## non-crystalline InGaZnO4, O atom (bonded to 3 In and 1 Ga; to 2 In and 1 Ga without the defect; 3.71 Å from the defect) at an O vacancy holding two H (charge 0; as one H on metal and a hydroxyl; the missing O was bonded to 3 In; nearest metals In at 2.0 Å, In at 2.1 Å, In at 2.3 Å, Zn at 3.0 Å and Zn at 3.2 Å)
DFT (r2SCAN) results
remark: not checked against measurements; a learned potential made the glass; it may ionize in a larger cell; includes a lasting rearrangement of the glass; with the core hole its sign may differ
O 1s binding energy shift without final-state effects, relative to the O average in the defect-free film: 0.35 eV
initial-state O 1s core-level binding energy shift relative to the same atom in the defect-free structure: 0.34 eV